Simulation summary

| Formula | Case | Method | Remark | Reaction energy of the ligand's uptake [eV] |
|---|---|---|---|---|
| fluorinated m-HfO2(-111) with 18.3 F/nm² | reaction Hf(NMe2)* + F* + Ga(NMe2)3(g) → Hf(NMe2)2* + GaF(NMe2)2(g) at a top Hf atom (originally bonded to already come out onto the surface, 6.3 Å from its site, and has 6 F), surface: rebuilt, cell area: 1.31 nm² | rev-vdW-DF2//r2SCAN+rVV10 | not checked against measurements; the surface has many rebuilt forms, and lower ones may exist; the surface is metastable, as it has a lower form | 0.46 |
| amorphous Al2O3 with 7.2 F per nm² | reaction Al(PMe3)* + PMe3(g) → Al(PMe3)2* at a top Al atom (originally bonded to 2 O and 2 F), 1.11 nm² cell | r2SCAN+rVV10 | not checked against measurements; a state may be metastable; crowded by its periodic images; one patch of a glass that a learned potential made; the surface is metastable, as it has a lower form | -0.23 |
| a-AlF3 | reaction Al* + F* + HBr(g) → AlBr* + HF(g) at a top Al atom (originally bonded to 5 F), simulation cell with a 1.39 nm² cross-section parallel to the surface | rev-vdW-DF2//r2SCAN+rVV10 | not checked against measurements; one site of one small amorphous model | 0.37 |
| clean a-HfO2 | reaction Hf* + CH3COOH(g) → Hf(CH3COO)* + H* (on O) at a top Hf atom (originally bonded to 5 O), simulation cell with a 1.19 nm² cross-section parallel to the surface | rev-vdW-DF2//r2SCAN+rVV10 | not checked against measurements; one patch of a glass that a learned potential made | -2.55 |
| (100) facet of HfF4 | reaction Hf(hfac)* + F* + Hhfac(g) → Hf(hfac)2* + HF(g) at a top Hf atom (originally bonded to 6 F), simulation cell with a 1.52 nm² cross-section parallel to the surface | rev-vdW-DF2//r2SCAN+rVV10 | not checked against measurements; a state may be metastable; crowded by its periodic images | 0.19 |
| HfF4(100) | reaction Hf(CH3COO)* + F* + CH3COOH(g) → Hf(CH3COO)2* + HF(g) at a top Hf atom (originally bonded to 6 F), 1.52 nm² cell | ωB97M-V//r2SCAN+rVV10 | not checked against measurements | -0.60 |